CuInSiTe4 (I-4, no. 82); LDA; cell volume per atom 29.9 Å3/atom
ZnHfO3 (R-3, no. 148); PET-OMAD-S (machine-learned potential); cell volume per atom 11.4 Å3/atom